First-principles data

Calculations on AgCuAl in Imm2 (at 3 GPa) with PBEsol+D3(BJ)+SOC yield a density of states within about 0.2 eV of the Fermi level of 0.221 states/eV per atom and a mean Fermi velocity of 10.97 10⁵ m/s.